Calculated properties

| crystal | space group | case | functional | remark | result |
|---|---|---|---|---|---|
| clean m-ZrO2(-111) | - | reaction Zr(OCH3)4* + 4 H* (on O) → Zr vacancy holding 4 H + Zr(OCH3)4(g) at a top Zr atom (originally bonded to 6 O), 1.33 nm² cell | ωB97M-V//r²SCAN+rVV10 | not checked against measurements; a state may be metastable | desorption energy of the etch product 4.92 eV |
| gaseous WOCl4(NHMe2) | - | name: tetrachloro(dimethylamine)oxotungsten | G0W0@ωB97X-D3(BJ)//ωB97X-D3(BJ) | not checked against measurements | binding energy of occupied level 1 (counted from the highest, with levels of like energy grouped) 10.7 eV; binding energy of occupied level 2 (counted from the highest, with levels of like energy grouped) 11.1 eV; binding energy of occupied level 3 (counted from the highest, with levels of like energy grouped) 11.4 eV; binding energy of occupied level 4 (counted from the highest, with levels of like energy grouped) 11.5 eV; binding energy of occupied level 5 (counted from the highest, with levels of like energy grouped) 11.6 eV; binding energy of occupied level 6 (counted from the highest, with levels of like energy grouped) 12.3 eV |
| interstitial H near the interface of HfO2/SiO2 on Si0.75Ge0.25(001) strained to Si | - | 1.4 Å into the amorphous SiO2 from interface 1, the upper (001) face of Si0.75Ge0.25 against SiO2, bonded to 2 Si at charge +1, bonded to 1 Si at charge -1 | HSE06 | one site in one model; its rebonding leaves an atom further out short of a bond; its depth differs with its charge; this method missed its lab check; includes rebonding | mass-weighted displacement ΔQ between the charge states (+1/0) 9.3 amu^½ Å |
| HfOsP | P-62m | - | r²SCAN with spin–orbit coupling | not checked against measurements; the lattice has imaginary phonons at 295 K in one or more functionals | product ρλ of resistivity and mean free path (constant mean free path, along a) 35.5 ×10⁻¹⁶ Ω m²; product ρλ of resistivity and mean free path (constant mean free path, along c) 9.74 ×10⁻¹⁶ Ω m²; product ρλ of resistivity and mean free path (constant mean free path, averaged over directions) 18.9 ×10⁻¹⁶ Ω m² |